Calculated properties

Re_W substitutional defect in amorphous W<sub>64</sub>B<sub>20</sub>N<sub>16</sub>, site-averaged
functional: r2SCAN meta-GGA
remark: a learned potential made the glass
Bader effective charge of Re, positive for electron loss: 0.01 e
QTAIM atomic volume of Re: 15.4 Å3
magnetic moment of Re: 0 μB
nearest-neighbour distance from Re: 2.10 Å